DFT results

Calculations on an intermediate of the gas-phase ligand exchange RhCl(CO)2 + Al(CH3)3 → Rh(CH3)(CO)2 + Al(CH3)2Cl (singlet, with both the old and the new bonds) with ωB97X-D3(BJ) yield an aluminum–chlorine distance for the bond that the reaction forms of 2.29 angstrom and a MBO of the Al–Cl bond that forms in the reaction of 0.62.
Calculations on the reactant complex for gas-phase abstraction from AlCl3 by SiH3 to give AlCl2 and SiH3Cl (multiplicity = 2) with ωB97X-D3(BJ) yield a r_Al–Cl (bond cleaved in the reaction) of 2.09 angstrom, an Al–Cl Mayer BO (bond cleaved in the reaction) of 1.18, a silicon–chlorine distance for the bond that the reaction forms of 3.59 angstrom and a MBO of the Si–Cl bond that forms in the reaction of 0.04.
With ωB97X-D3(BJ), we obtain for the gas-phase ligand exchange Ni(tmeda)Cl2 + AlH3 → NiH(tmeda)Cl + AlH2Cl (tmeda: tetramethylethylenediamine) a length of the newly formed Al–Cl bond in the second product of 2.10 angstrom, a Mayer bond index for the Al-Cl bond formed in the second product of 1.18 and a Hirshfeld (stockholder) charge on the second product's Al atom of 0.52 e.
Calculations on a reaction intermediate of SnCl2 + Al(CH3)3 → Sn(CH3)Cl + Al(CH3)2Cl (ligand exchange, gas phase) (spin multiplicity 1, containing both the breaking and the forming bonds) with ωB97X-D3(BJ) yield an aluminum–chlorine distance for the bond that the reaction forms of 2.30 angstrom and a MBO of the Al–Cl bond that forms in the reaction of 0.61.
With ωB97X-D3(BJ), we obtain for a reaction intermediate of RhCl(PF3)2 + AlH(CH3)2 → RhH(PF3)2 + Al(CH3)2Cl (ligand exchange, gas phase) (spin multiplicity 1, containing both the breaking and the forming bonds) an aluminum–chlorine distance for the bond that the reaction forms of 2.25 angstrom and a MBO of the Al–Cl bond that forms in the reaction of 0.65.
Calculations on an intermediate of the gas-phase ligand exchange TiCpCl3 + AlH3 → TiHCpCl2 + AlH2Cl (spin multiplicity 1, containing both the breaking and the forming bonds) with ωB97X-D3(BJ) yield an aluminum–chlorine distance for the bond that the reaction forms of 2.22 angstrom and a MBO of the Al–Cl bond that forms in the reaction of 0.72.
Calculations on the pre-reaction complex of the gas-phase ligand exchange WO2Cl2 + AlI3 → WO2ClI + AlClI2 (spin-zero state) with ωB97X-D3(BJ) yield an aluminum–chlorine distance for the bond that the reaction forms of 4.80 angstrom and a MBO of the Al–Cl bond that forms in the reaction of 0.00.
With ωB97X-D3(BJ), we obtain for a reaction intermediate of RhCl(CO)2 + AlH(CH3)2 → RhH(CO)2 + Al(CH3)2Cl (ligand exchange, gas phase) (spin multiplicity 1, containing both the breaking and the forming bonds) an aluminum–chlorine distance for the bond that the reaction forms of 2.26 angstrom and a MBO of the Al–Cl bond that forms in the reaction of 0.68.